Simulation summary

At the r2SCAN+rVV10 level, monoclinic CuRh₄MnBa₄ (space group P2/m) shows a density of 5.79 g/cm³, an energy above competing phases of 44 meV/atom, a cohesive energy of 4.16 eV/atom and a states at Fermi level of 0.61 per eV per atom.

At the r2SCAN level, rhombohedral Ge₂O₃ (space group R3̄c) shows a net moment of 0.00 μB/atom.

According to r2SCAN, Rh4HgZnTe2 (space group P4mm) has a volume of 20.5 Å³/atom.

At the r2SCAN level, monoclinic Ta₃Sm₂NdO₁₂ (space group P2₁/c) shows an energy of formation of -3.51 eV/atom.